Cl occupying the oxygen site in a-InGaZnO$_{4}$ cooled from the melt at 270 K/ps; HISS (remark: a learned potential made the glass; not checked against measurements; some of its traps are shallow in r2SCAN, and may ionise in a larger cell); site-to-site standard deviation of the +1/-1 thermodynamic transition level 0.20 eV